First-principles data

formula	space group	system	method	remark	result
Ca3ZnAg2	P4/mmm	-	GGA-PBEsol	-	lowest optical phonon at the zone centre (negative if imaginary) 64.09 cm⁻¹; resistivity from phonons at 300 K (in the basal plane) 16.97 μΩ cm; resistivity from phonons at 300 K (along c) 15.65 μΩ cm; electron-phonon coupling constant λ 0.452; electrons' mean free path at 300 K 6.849 nm
PdAuAgIn	I4̄m2, #119	-	r²SCAN	-	density of states within about 0.2 eV of the Fermi level 0.352 states/eV per atom; mean Fermi velocity 10.32 10⁵ m/s
Fe₆AlGaGe₄	Immm, #71	-	HISS	doubtful	volume 15.6 Å³/atom
VPt₅	Cmmm, #65	at the lattice parameters of TiPt₅	GGA-PBEsol	-	density of states within about 0.2 eV of the Fermi level 1.158 states/eV per atom; spin polarisation near the Fermi level 20.57 %; largest spin moment on one atom 0.636 μB
La₂AgAu	R3̄m, #166	-	GGA-PBEsol	without LO-TO splitting	top optical phonon 117 cm-1
In₂GaAlSe₄	C2, #5	(001) biaxial strain, ε = +1.5%	r²SCAN	-	energy relative to the unstrained cell 1.398 meV/atom; mean in-plane stress, positive in tension 0.467 GPa
Ga₆PSb₅	Pmm2, #25	-	HISS	-	computed band gap 0.99 eV
MgCd₂Te₃	Cmc2₁, #36	-	GGA-PBEsol	-	energy of formation -0.53 eV/atom
CsKPdGe2	P-6m2	+2% biaxial strain in the (10-10) plane	SOGGA	without LO-TO splitting	top optical phonon 364 cm-1
ZrMoSn₂S₈	C2/m, #12	-	HSE12s+SOC	-	volume 23.0 Å³/atom
SiAsS	P1̄, #2	uniaxial [100] strain of +2.4%	HSE06+D3	-	computed band gap 1.90 eV
ordered AlAs₀.₂Sb₀.₈	R3m, #160	-	GGA-PBEsol	without LO-TO splitting	top optical phonon 353 cm-1